decomposition of surface-bound Pt(CH3)2(CO)2 to surface-bound Pt(CH2)(CH3)(CO)2 and H on Si-terminated PtSi(011) (b < a < c) bearing an Si precoverage of 15.8 per nm², 1.58 nm² of surface per periodic cell; harmonic transition-state theory on optB88-vdW//rev-vdW-DF2 (remark: the same calculation in rev-vdW-DF2 missed its lab check on clean surfaces' barriers; the surface itself rearranges; the search may have missed a lower arrangement of the layer; a lower path, on which other bonds change too, may exist; may be too fast, as any rise to the separated fragments isn't counted); log10 k_f(200 °C) in s⁻¹ -2.0; log10 k_f(300 °C) in s⁻¹ 0.6; log10 k_f(400 °C) in s⁻¹ 2.4; log10 of the reaction probability per incident gas molecule at 300 °C -5.7
otherwise clean GaSb(110) surface, reaction CH3* + H* → CH4(g) (recombinative desorption) at two top atoms that face each other across a trough (Ga-CH3 and Sb-H), cell cross-section 1.58 nm² parallel to the surface; HSE06-D3(BJ)//r2SCAN+rVV10 (remark: r2SCAN+rVV10 missed its lab check on barriers); energy barrier 1.13 eV; E_a,rev (from adsorbed products) 2.04 eV